DFT results

SiMe3(NMe2) adsorbed on bare monoclinic HfO2(001), coverage 0.95 per nm², intact | RPBE-D3//r²SCAN+rVV10 (remark: not checked against measurements; the surface is metastable, as it has a lower form; a bond of the surface opens) | electronic adsorption energy ΔE_ads, exothermic negative: -1.41 eV
CrO2Cl2 adsorbed on silanol-terminated α-cristobalite SiO2(101), 4.9 single (non-geminal) silanols per nm², 0.61 intact molecules per nm² | rev-vdW-DF2//r²SCAN+rVV10 (remark: the same calculation in r2SCAN+rVV10 missed its lab check) | electronic adsorption energy ΔE_ads, exothermic negative: -0.38 eV
SiMe3(NMe2) adsorbed on Si(100)-(2×1), with one OH and one H on each dimer, and every OH on the same side of the row, coverage 0.85 per nm², intact | rev-vdW-DF2//r²SCAN+rVV10 (remark: not checked against measurements) | electronic adsorption energy ΔE_ads, exothermic negative: -0.82 eV
Ru(C2H5)Cp(CO)2 adsorbed on Ru(0001) precovered with 10.1 O per nm², 1.59 nm² cell | rev-vdW-DF2 (remark: this method missed its lab check on clean surfaces) | adsorbate binding energy (negative = attractive): -1.11 eV | shift in adsorption energy vs. the clean surface (positive if weaker): 1.70 eV
imidazole adsorbed on amorphous Al2O3 with 7.2 OH per nm², 0.90 intact molecules per nm² | ωB97M-V//r²SCAN+rVV10 (remark: not checked against measurements; one small patch, and a learned potential made the glass; the surface is metastable, as it has a lower form) | electronic adsorption energy ΔE_ads, exothermic negative: -1.59 eV
BH2OC(CH3)(CHC(CH3)(O)) adsorbed on the Mo (110) facet | r²SCAN+rVV10//rev-vdW-DF2 (remark: the same calculation in rev-vdW-DF2 missed its lab check) | adsorbate binding energy (negative = attractive): -3.85 eV | formation energy ΔE_f with respect to gaseous BH3, H2O, CH4 and H2: 0.40 eV
AlMeCl2 adsorbed on β-Si3N4(0001) with 6.0 NH2 and 6.0 NH per nm², 0.67 intact molecules per nm² | rev-vdW-DF2//r²SCAN+rVV10 (remark: not checked against measurements; counts from the monomer, though the vapour can be largely dimers) | electronic adsorption energy ΔE_ads, exothermic negative: -1.87 eV